nickel disilicide in Fm-3m, No. 225, freestanding [110]-oriented nanowire, 1.02 nm in diameter,, wire stoichiometry Ni8Si16, 24 atoms in the 1D unit cell / r²SCAN / share of the bulk's bonds lost in the ideal cut (bonds of up to 2.8 Å): 22 % / share of undercoordinated atoms in the ideal cut: 71 %
gas-phase fragmentation of the MgCl(NH2)⁻ anion to MgCl⁻ and neutral NH2 / ωB97M-V//ωB97X-D3(BJ) (remark: not checked against measurements) / dissociation energy at 0 K: 2.47 eV
amorphous InZnO_x (In/Zn = 1/1), In atom (bonded to 5 O and 1 H; to 5 O without the defect; 1.96 Å from the defect) at interstitial H (charge -1; as H on metal; nearest metals In at 2.0 Å, In at 2.0 Å, Zn at 2.8 Å, In at 2.9 Å and In at 3.8 Å) / HSE06 on r²SCAN geometries (remark: such values missed their lab check, which had only other elements; a learned potential made the glass; usually not the lowest form at this charge) / quadrupole coupling C_Q of ¹¹⁵In: 247 MHz
wurtzite GaN with Mg on 16.7% of the cation sites and Zr on 16.7% of the cation sites, (0001) film at +2% biaxial strain, one quasi-random Ga32Mg8Zr8N48 cell / r²SCAN (remark: not checked against measurements) / lattice constant a: 3.359 Å / lattice constant c: 5.128 Å
silicon in Fd-3m, No. 227, knocked-on silicon atom, coordination 4 Si, 144-atom box, 0 K, recoil angle ≈3° to [111] and 3° to a PKA-to-neighbor bond vector, impact parameter b = 0.1 Å for Si 2.4 Å ahead / r²SCAN molecular dynamics (remark: not checked against measurements; may be too low, as the damage wasn't relaxed; from the kinematics of one head-on collision with a free atom) / minimum Xe ion energy to give the threshold recoil (for any lasting damage): 21.5 eV / minimum electron energy to give the threshold recoil (for any lasting damage): 141 keV
wz-GaN with a cation-site Lu concentration of 16.7%, film orientation (0001), biaxial strain -2%, one Ga40Lu8N48 SQS, switching path: uniform, via layered hexagonal / DFT-LDA (remark: not checked against measurements) / switching barrier: 554.4 meV per formula unit / energy of the reversed state relative to the start, with the dopants left in place: 2.2 meV per formula unit / spontaneous polarization (half the charge switched along c): 134.9 μC/cm²
the reaction Cu(acac)* → Cu(CH3C(O)CHC(CH2)O)* + H* on Cu(111), acac: acetylacetonate / RPBE//rev-vdW-DF2 / activation barrier from the adsorbed reactant: 2.04 eV
regular Hf-O bond near the interface of monoclinic HfO2(001) on amorphous SiO2, 0.3 Å into the monoclinic HfO2 from interface 1, total charge 0, reaction: Hf-O + H2O → Hf-OH + H-O / r²SCAN+rVV10 (remark: one path at one site in one model; not checked against measurements) / forward barrier: 1.49 eV / reverse barrier: 0.87 eV / reaction energy (final less initial state): 0.62 eV